formula  symmetry  case  method  remark  result
ordered NaCl₀.₆Br₀.₄  #12  -  MACE-MPA-0+D3(BJ) (machine-learned potential)  -  formation energy from the elements -1.95 eV per atom
ordered Ga₀.₈Al₀.₂P  -  (100)-cut slab, about 9 Å thick ({310} on the underlying cubic axes), with B for the outermost Ga  PBE+D3  -  valence band maximum below the vacuum level 5.58 eV
Hg2ZnTe3  Imm2  (010) surface, 13.3 Å film  DFT-PBEsol  doubtful: it includes the strain energy of another functional's geometry  γ_surf 0.27 J/m²
W₂MoSi₆  #12  (100) facet, 3.9 Å film  PET-MAD-S 1.6 (machine-learned potential)  -  γ_surf 2.08 J/m²
Ti2NbCN2  Amm2  neutral Nb vacancy (next to 2 C and 4 N), 24-atom cell, from the pure elements  DFT-r2SCAN  -  formation energy E_f 3.26 eV
ordered Sn₀.₇₅Ge₀.₂₅O₂  #10  -  DFT-PBEsol  -  length of lattice vector a 4.674 Å; unit cell dimension b 3.145 Å; lattice constant c 9.387 Å
ordered AlAs₀.₇₅P₀.₂₅  #215  neutral Asᵢ center, 64-atom cell, from the pure elements  WC  doubtful: it includes the strain energy of another functional's geometry  formation energy E_f 3.48 eV
MoSTe  #164  two-dimensional crystal, 2 layers  optB88-vdW  -  valence band maximum below the vacuum level 6.09 eV
La2YScO6  Cm  (010) surface, 7.5 Å film  DFT-HSE06  -  EA 1.01 eV
Li₂RuSb₂  #63  -  DFT-PBEsol  without LO-TO splitting  highest optical phonon frequency at Γ 318 cm-1
ordered Ba₀.₅Sr₀.₅O  #123  -  rigid-ion Morse (force field)  doubtful: the cell and its end members may not have kept one structure  BaO–SrO mixing energy (Fm3̄m endmembers as reference) 38.45 meV per atom
β-YDS  -  (110) facet, 10.8 Å film  DFT-PBEsol  -  EA 2.16 eV